DFT results

Crystal & Symmetry & System & Method & Remark & Result \\
\hline
Gd2AsO2 & I4/mmm & - & MACE-MPA-0 (machine-learned potential) & - & formation energy per atom -2.72 eV per atom \\
Ni$_5$AuZn$_6$ & No. 47 & (100) biaxial strain, ε = +1% & GGA-PBEsol & - & d$_{max}$ from Zn to its first coordination shell 2.917 angstrom; out-of-plane strain normal to (100) -1.508 % \\
ScInN$_2$ & No. 115 & - & SCAN & - & electron effective mass m* 0.27 m_e \\
Ru$_4$HgPb & No. 187 & - & SCAN & doubtful: it includes the strain energy of another functional's geometry & formation energy per atom 0.77 eV per atom \\